First-principles data

LaNiAgSi2 [No. 129] was studied in PET-OMat-S (machine-learned potential), where its bulk modulus B equals 107 GPa.